Computed values

| Compound | System | Theory | Remark | Result |
|---|---|---|---|---|
| a-Al2O3 (7.2 F/nm²) | surface Al atom (bonded to F and 3 O; 1.6 Å below the adsorbate-free surface's top heavy atom) beside intact adsorbed AlEt3, adsorption density 0.90 nm⁻² | r2SCAN+rVV10 | one small patch, and a learned potential made the glass; the surface is metastable, as it has a lower form; partly dissociated, with a bond stretched by over 18%; a bond of the surface opens | r(Al-F) 1.66 angstrom; smallest bonded Al–O distance 1.77 angstrom; largest bonded Al–O distance 1.85 angstrom |
| Si(111) with one H on each top Si atom | etch step (*Si)3SiF + HF(g) + H2O(g) → (*Si)2SiF2 + *SiH + H2O(g) (HF breaking the Si-Si back bond, with H2O as the proton's relay), 1.15 nm² surface cell | r2SCAN+rVV10 | other bonds change too | new silicon–fluorine bond length in the product 1.61 angstrom; new silicon–hydrogen bond length in the product 1.50 angstrom |
| the gas-phase ion-pair formation e⁻ + TiCl4(PMe3) → TiCl4⁻ + PMe3⁺ + e⁻ | - | B2GP-PLYP-D3(BJ)//ωB97X-D3(BJ) | not checked against measurements | thermochemical threshold Eth(0 K) 6.00 eV |
| Zn adatom layer on the (0001) face of cobalt | surface cell area 0.85 nm² | optB88-vdW//rev-vdW-DF2 | not checked against measurements; lies above a mixture of thinner and denser layers in rev-vdW-DF2 | mean energy of adsorption per adsorbed species at 4.7 nm⁻² (more negative = stronger binding, zero = unbound) -1.40 eV; mean energy of adsorption per adsorbed species at 7.1 nm⁻² (more negative = stronger binding, zero = unbound) -1.45 eV; mean energy of adsorption per adsorbed species at 9.4 nm⁻² (more negative = stronger binding, zero = unbound) -1.45 eV |
| clean (100) surface of TiN | bis(ethylbenzene)molybdenum adsorbed on a full inhibitor layer of pyridine (bound by pyridine → C5H4N* + ½ H2; 4.5 per nm²), 1.78 nm² supercell | transition-state theory on rev-vdW-DF2//r2SCAN+rVV10 | not checked against measurements; a structure isn't fully relaxed; its electronic state is in doubt; with estimated vibrations | log10 of the molecular desorption rate constant in s⁻¹ at 150 °C 12.7 |
| InGaZnO4 in a low-density amorphous state at 5.53 g/cm³ | Ga atom (bonded to 4 O at 1.82 to 1.90 Å), defect-free quenched configuration #8 | LAK on r2SCAN geometries | such values missed their lab check; a learned potential made the glass | nuclear quadrupole coupling constant C_Q of ⁷¹Ga 20.8 MHz |
| gas-phase conversion of Ta(CH3)3Cl2 to Ta(SiH3)(CH3)3Cl via silylation by Si2H6 with release of SiH3Cl | - | PBE0-D3(BJ)//ωB97X-D3(BJ) | not checked against measurements | molar reaction enthalpy ΔrH at T = 298 K 92.0 kJ/mol |
| F⁻ production by DEA to gas-phase BF3(NH3) with BF2(NH3) as the neutral fragment | - | PBE0-D3(BJ)//ωB97X-D3(BJ) | not checked against measurements | thermochemical threshold Eth(0 K) 3.92 eV |